DFT results

Within GGA-PBEsol, rhombohedral Bi2MnFeO6 [R3, rhombohedral] (+3% biaxial strain in the (0001) plane) (remark: doubtful) is found to have an elastic strain energy of 15.34 meV per atom.
monoclinic YScIn2N4 [P2/m, monoclinic] (+1% uniaxial strain along [100]) was studied in GGA-PBEsol, where its elastic strain energy equals 0.817 meV per atom and its uniaxial stress (tension positive) equals 2.322 GPa.
wurtzite GaP (-1% biaxial strain in the (10-10) plane) was studied in CHGNet 0.3.0 (machine-learned potential), where its elastic strain energy equals 1.094 meV per atom and its average in-plane stress (σxx + σyy)/2 (tensile > 0) equals -0.852 GPa.
Within MACE-MPA-0 (machine-learned potential), hexagonal MnB2 [P6/mmm, hexagonal] (-3.6% biaxial strain in the (11-20) plane, other dimensions held) (remark: not the ground state) is found to have an elastic strain energy of 37.61 meV per atom and an average in-plane stress (σxx + σyy)/2 (tensile > 0) of -25.63 GPa.
Within GGA-PBE, inverse spinel Mg2SnO4 [Imma] (+4.5% shear strain between [010] and [001]) is found to have an elastic strain energy of 7.154 meV per atom and a shearing stress (τ) of 4.262 GPa.
monoclinic Mn5SbO12 [C2/m, monoclinic] (+2.4% biaxial strain in the (001) plane) was studied in PBE+D3(BJ) (remark: doubtful), where its elastic strain energy equals 14.17 meV per atom.
Within GGA-PBEsol, cooperite (PtS) (+1.5% biaxial strain in the (001) plane) is found to have an elastic strain energy of 4.064 meV per atom and an average in-plane stress (σxx + σyy)/2 (tensile > 0) of 2.356 GPa.
Within SevenNet-0 (machine-learned potential), hausmannite (Mn3O4) (+1% biaxial strain in the (100) plane) (remark: not the ground state) is found to have an elastic strain energy of 1.356 meV per atom and an average in-plane stress (σxx + σyy)/2 (tensile > 0) of 1.817 GPa.
Mn5C2 [C2/c] (+1.5% biaxial strain in the (001) plane) was studied in MACE-MPA-0 (machine-learned potential), where its elastic strain energy equals 4.439 meV per atom and its average in-plane stress (σxx + σyy)/2 (tensile > 0) equals 5.154 GPa.
Within MACE-MPA-0 (machine-learned potential), IrCo2 [P3m1] (+1% uniaxial strain along [1-100]) is found to have an elastic strain energy of 1.514 meV per atom and a uniaxial stress (tension positive) of 3.880 GPa.
Within r2SCAN meta-GGA, tetragonal ZrTi3NbN5 [I4mm, tetragonal] (-1.2% biaxial strain in the (001) plane) (remark: doubtful) is found to have an elastic strain energy of 7.088 meV per atom.
cubic Ni2AgSn [Fm-3m, cubic] (+3% uniaxial strain along [111]) was studied in PET-MAD-S 1.6 (machine-learned potential), where its elastic strain energy equals 5.470 meV per atom and its uniaxial stress (tension positive) equals 3.720 GPa.
Within PBE+D3(BJ), trigonal WMoS2Te2 [P3m1, trigonal] (+3% biaxial strain in the (0001) plane) is found to have an elastic strain energy of 23.43 meV per atom and an average in-plane stress (σxx + σyy)/2 (tensile > 0) of 5.841 GPa.
Within EAM (force field), rhombohedral AlCu [R-3m, rhombohedral] (+2.4% uniaxial strain along [0001]) is found to have an elastic strain energy of 4.620 meV per atom and a uniaxial stress (tension positive) of 4.704 GPa.
Hf5Al2C3 [R-3m] (-3.6% biaxial strain in the (0001) plane) was studied in SevenNet-0 (machine-learned potential), where its elastic strain energy equals 29.17 meV per atom and its average in-plane stress (σxx + σyy)/2 (tensile > 0) equals -8.381 GPa.
MgAgAs-type ScAuSn (-1.5% uniaxial strain along [001]) was studied in CHGNet 0.3.0+D3(BJ) (machine-learned potential), where its elastic strain energy equals 0.226 meV per atom and its uniaxial stress (tension positive) equals -0.281 GPa.
Within MACE-MPA-0+D3(BJ) (machine-learned potential), GaB3N2P2 [Imm2] (+1.6% biaxial strain in the (010) plane) is found to have an elastic strain energy of 9.790 meV per atom and an average in-plane stress (σxx + σyy)/2 (tensile > 0) of 7.580 GPa.
rhombohedral Co3NiSi8 [R-3m, rhombohedral] (-1% uniaxial strain along [11-20]) was studied in GFN1-xTB (tight binding), where its elastic strain energy equals 0.477 meV per atom and its uniaxial stress (tension positive) equals -1.097 GPa.
Within AM05, cubic SiGe7 [P-43m, cubic] (+2% biaxial strain in the (110) plane) is found to have an elastic strain energy of 8.110 meV per atom and an average in-plane stress (σxx + σyy)/2 (tensile > 0) of 2.808 GPa.
Within DFT-LDA, orthorhombic HfZrO4 [Pmmn, orthorhombic] (-0.8% biaxial strain in the (001) plane) is found to have an elastic strain energy of 2.939 meV per atom and an average in-plane stress (σxx + σyy)/2 (tensile > 0) of -5.179 GPa.
Within GGA-PBEsol, cubic Mn3SnC [Pm-3m, cubic] (+2.4% biaxial strain in the (111) plane) (remark: doubtful) is found to have an elastic strain energy of 15.74 meV per atom.
Within GGA-PBEsol, rhombohedral Cu3TeS3Cl [R3m, rhombohedral] (+2% biaxial strain in the (0001) plane) is found to have an elastic strain energy of 4.749 meV per atom and an average in-plane stress (σxx + σyy)/2 (tensile > 0) of 2.069 GPa.
YSc2In2N5 [R3m] (+1.5% uniaxial strain along [11-20]) was studied in PET-OMAD-S (machine-learned potential), where its elastic strain energy equals 2.354 meV per atom and its uniaxial stress (tension positive) equals 4.080 GPa.
orthorhombic Sc3CoC4 [Immm, orthorhombic] (-2% uniaxial strain along [100]) was studied in PET-OMat-S (machine-learned potential), where its elastic strain energy equals 3.155 meV per atom and its uniaxial stress (tension positive) equals -4.660 GPa.